Simulation summary

tetragonal LaCoSi (lanthanum cobalt silicide) (P4/nmm)
functional: rev-vdW-DF2
magnetization M: 0.12 μB per atom

CuV2O6 (P-1)
functional: r2SCAN
magnetization M: 0.11 μB per atom